Simulation summary

- ScCrZn4 (space group F-43m): r2SCAN meta-GGA formation energy -0.3 eV atom⁻¹
- C$_{11}$H$_{17}$NO$_{3}$S (space group #2): r²SCAN+rVV10 formation energy -0.3 eV atom⁻¹
- InPt$_{2}$Sr (space group #51): r2SCAN meta-GGA formation energy -0.8 eV atom⁻¹
- ordered YMg$_{0.2}$Zn$_{0.8}$ (space group #123): r2SCAN meta-GGA formation energy -0.3 eV atom⁻¹